rhombohedral Sr2As in R-3m by r2SCAN+rVV10 -> formation energy -1.04 eV per atom
tetragonal HfFeAl5 in P4/mmm by r²SCAN -> calculated bandgap 0.00 eV
tetragonal Ag2ZnGeTe4 in I-4 by r2SCAN+rVV10 -> BTE-calculated LTC along the a axis at 300 K using r2SCAN 1.27 W/mK, κL along b at 300 K (r2SCAN, phonon BTE) 1.27 W/mK, κph ∥ c (300 K, BTE, r2SCAN) 1.24 W/mK, phonon MFP at 50% of cumulative κL at 300 K from the Boltzmann transport equation with r2SCAN 45.5 nm, r2SCAN-BTE orientationally averaged lattice thermal conductivity at 300 K in the isotopically pure limit 1.27 W/mK, four-phonon scattering fraction for heat-carrying modes at 300 K from the Boltzmann transport equation with r2SCAN 26.7 %
orthorhombic Bi2VO5 in Ama2 by Meep, on r2SCAN+U with the gap of HSE06 -> extinction ratio of the wire grid at 365 nm 2.1 dB, wire grid polarizer transmission (365 nm) 92 %
YCdTl in P-62m, no spin by r²SCAN -> compression modulus 67 GPa
monoclinic Ag2CdSiSeS3 in Cm by HSE06+D3 -> calculated smallest valence-to-conduction band separation at the same k-point 2.12 eV, theoretical density 4.97 g cm⁻³, energy relative to competing phases 25 meV/atom
monoclinic SrFeSbO5 in C2/c by HSE -> magnetization M 0.00 μB per atom
monoclinic BiSb3O9 in P21/m by HSE -> volume 12.7 Å3/atom
Ti2GaC MAX phase in P63/mmc by r2SCAN with the coupling to phonons -> γ (r2SCAN, with SOC correction if any) 3.62 mJ/(mol K²)
triclinic FeVMoO7 in P-1 by harmonic phonons in HSE06 (as a correction to r2SCAN's, with PBEsol+U's Born charges) -> average phonon frequency (HSE06) 401 1/cm, ZPE (HSE06) 74.6 meV/atom, HSE06-calculated lowest vibrational frequency among modes that double the unit cell (negative for an unstable mode) 37 1/cm, phonon ω_max (HSE06) 1073 1/cm, per-axis RMS thermal displacement of V atoms at 0 K from HSE06 0.0381 Å, average V force constant calculated with the HSE06 hybrid functional 797 N/m
orthorhombic BaSi2B2O8 in Pnma by HSE -> calculated bandgap 7.53 eV
orthorhombic V6O13 in Fmmm by r²SCAN -> calculated bandgap 0.00 eV [experimental value: V6O13 (phase not stated): band gap 0.12 eV (100 K, insulating phase, approximate, angle-integrated photoemission gap, soft X-ray photoemission)]
rhombohedral AlSbO3 in R3m by HSE -> calculated bandgap 4.34 eV
perovskite NdRhO3 in Pnma by HSE -> formation energy -2.27 eV per atom
triclinic Ga2SiO5 in P-1 by r²SCAN -> formation energy -2.41 eV per atom
orthorhombic La2AlTe in Cmcm by Boltzmann equation in r2SCAN (remark: without scattering by electrons or spins; metallic, and in good metals electrons carry most of the heat; the lattice part leaves out scattering by electrons, so may be too high) -> κL anisotropy (max/min) at 300 K from the r²SCAN phonon BTE 3.49, lowest directional κL at 300 K (r2SCAN, phonon BTE) 2.89 W/mK, isotropic average of the lattice thermal conductivity at 300 K at the r2SCAN level 7.48 W/mK